DFT results

tetragonal ordered RhNiAs0.5P0.5 (space group No. 99) was studied in DFT (r2SCAN), where its length of lattice vector a equals 3.536 angstrom and its c equals 5.986 angstrom. Within DFT (r2SCAN), tetragonal zirconium cobalt silicide ZrCoSi(100) (space group No. 129) (9.3 Å thick film) is found to have an average distance from each atom to its closest neighbor of 2.401 angstrom, a distance between the top and bottom atomic planes of the slab of 7.694 angstrom and a smallest interatomic separation of 2.232 angstrom. The point defect B_Be in cubic beryllium zinc telluride Be3ZnTe4 (space group No. 215) (8.33% B-doped) was studied in PBEsol+SOC, where its total magnetic moment per cell equals 0.917 μ_B, its maximum atom-resolved spin moment equals 0.191 μ_B and its maximum absolute m_orb over all atomic sites equals 0.001 μ_B. tetragonal ordered MgHf0.5Zr0.5RhGa (space group No. 115) was studied in MS0 (remark: doubtful: the k-mesh, or the interpolation on it, may be too coarse), where its optical reflectance for 589 nm light equals 43.62 %, its refractive index n (λ = 589 nm) equals 3.169 and its Im(ñ) at 589 nm equals 2.259. The (100) surface of TaNiGe (space group Pnma) (12.4 Å film) was studied in DFT-LDA, where its mean density of states in a window of roughly ±0.2 eV centred on E_F equals 0.844 states/eV per atom. Within MS1, tetragonal vanadium silicide V3Si2(100) (space group No. 127) (12.6 Å thick film) is found to have a mean density of states in a window of roughly ±0.2 eV centred on E_F of 0.655 states/eV per atom. Pb4Cd2TeSe5 (space group C2) was studied in hybrid DFT (HSE06), where its theoretical VBM–CBM gap equals 0.7 eV. The neutral point defect Va_O in trigonal barium platinum bismuth oxide BaPtBiO6 (space group No. 149) (periodic cell with 27 atoms) was studied in DFT (r2SCAN), where its mean density of states in a window of roughly ±0.4 eV centred on E_F equals 0.519 states/eV per atom. tetragonal Zr-Au-Ag compound Zr2AuAg(110) (space group No. 99) (9.8 Å thick film) was studied in BEEF-vdW, where its mean density of states in a window of roughly ±0.2 eV centred on E_F equals 0.805 states/eV per atom. Within hybrid DFT (HSE06), NaCl-type gadolinium bismuthide(001) (12.6 Å thick film) is found to have a theoretical VBM–CBM gap of 0.0 eV. tetragonal La-Ag-Ga compound La6AgGa(100) (space group No. 139) (5.3 Å thick film) was studied in hybrid DFT (HSE06), where its mean density of states in a window of roughly ±0.2 eV centred on E_F equals 0.910 states/eV per atom. Within AM05, tetragonal Co-Pt-Cu compound CoPtCu2(100) (space group No. 139) (7.3 Å thick film) is found to have a magnetic moment of 0.5 μ_B/atom. Within HSE12s, monoclinic Sr-Pd-Sn compound Sr3Pd2Sn3(010) (space group No. 12) (7.0 Å thick film) (remark: doubtful: it includes the strain energy of another functional's geometry) is found to have a surface energy γ of 1.0 J/m². Within hybrid DFT (HSE06), tetragonal Sc-V-Au compound ScVAu4 (space group No. 123) is found to have a mean density of states in a window of roughly ±0.2 eV centred on E_F of 0.333 states/eV per atom, an electron spin polarization in an energy window around E_F of 1.87 % and a maximum atom-resolved spin moment of 2.469 μ_B. hexagonal lanthanum gold arsenide LaAuAs(11-20) (space group No. 194) (8.8 Å thick film) was studied in hybrid DFT (HSE06), where its mean density of states in a window of roughly ±0.2 eV centred on E_F equals 0.318 states/eV per atom. Within DFT (PBEsol), cubic V-Mn compound V3Mn(110) (space group No. 225) (8.2 Å thick film) is found to have a WF of 4.8 eV. orthorhombic Sr-La-Au compound SrLaAu3(001) (space group No. 63) (6.9 Å thick film) was studied in HSEsol, where its theoretical VBM–CBM gap equals 0.0 eV. A (110) slab of tetragonal silver aluminate (AgAlO2) (space group No. 122) (8.7 Å thick film) was studied in hybrid DFT (HSE06), where its surface energy γ equals 1.4 J/m². Within optPBE-vdW, the point defect Sc_Ti in cubic Ti-Mn-Co-Pt compound TiMnCoPt (space group No. 216) (1 in every 8 substituted) is found to have a mean density of states in a window of roughly ±0.4 eV centred on E_F of 0.884 states/eV per atom, an electron spin polarization in an energy window around E_F of -13.16 %, a total magnetic moment per cell of 41.88 μ_B and a maximum atom-resolved spin moment of 3.534 μ_B. cubic Zr-Sn compound Zr3Sn(111) (space group No. 221) (12.7 Å thick film) was studied in r²SCAN+SOC, where its mean density of states in a window of roughly ±0.2 eV centred on E_F equals 1.085 states/eV per atom. Within r²SCAN+SOC, the neutral point defect Va_In (next to 3 N and 1 P) in monoclinic In4Al2N3P3 (space group No. 8) (periodic cell with 36 atoms) is found to have a mean density of states in a window of roughly ±0.4 eV centred on E_F of 0.246 states/eV per atom. The point defect Sn_In (site 2 of 4) in trigonal indium gallium aluminum antimonide In4GaAlSb6 (space group No. 156) (6.25% Sn-doped) was studied in hybrid DFT (HSE06), where its theoretical E_gap (HOMO-LUMO) equals 0.000 eV. Within DFT (r2SCAN), rhombohedral Rh-Ni-Al compound Rh2NiAl4(11-20) (space group No. 166) (10.3 Å thick film) is found to have a WF of 4.8 eV. Within DFT (PBEsol), Y2Ni4AlGe3 (space group P-4m2) is found to have a volume of 15 Å^3/atom.